DFT results

monoclinic ordered GeTe$_{0.2}$Se$_{0.8}$ [No. 12] was studied in r²SCAN+rVV10, where its calculated density equals 5.89 g/cm3, its energy relative to competing phases equals 81 meV atom⁻¹ and its atomisation energy per atom equals 3.49 eV per atom.

Within DD-r²SCANH with spin-orbit coupling, PbTi2O6 [Pbcn] is found to have an energy by which the lowest direct gap exceeds the band gap with the DD-r2SCANH functional of 0.09 eV.

Within r2SCAN, Ba2Mg7 [R-3m] is found to have a calculated density of 2.65 g/cm3, an energy relative to competing phases of 17 meV atom⁻¹, an atomisation energy per atom of 1.85 eV per atom and a D(E$_F$) of 0.68 per eV per atom.

tetragonal titanium tin oxide TiSn$_2$O$_4$ [No. 135] was studied in r2SCAN, where its ε$_{elec}$ from r2SCAN equals 6.42.

LiGaGe-type LiBeSb [No. 186] was studied in HSE06+D3, where its theoretical smallest direct gap equals 1.58 eV, its theoretical band-gap energy (incl. SOC) equals 1.04 eV, its calculated density equals 4.90 g/cm3 and its energy relative to competing phases equals 18 meV atom⁻¹.

Within r2SCAN, triclinic magnesium zirconium nitride MgZr$_6$N [No. 2] is found to have a compression modulus of 84 GPa.

Within r²SCAN+rVV10, rhombohedral CaPb$_2$TeO$_6$ [No. 148] is found to have a compression modulus of 109 GPa.

TlFeO3 [Pnma, No. 62] was studied in HSE06, where its theoretical smallest direct gap equals 2.03 eV, its calculated density equals 9.06 g/cm3 and its energy relative to competing phases equals 54 meV atom⁻¹.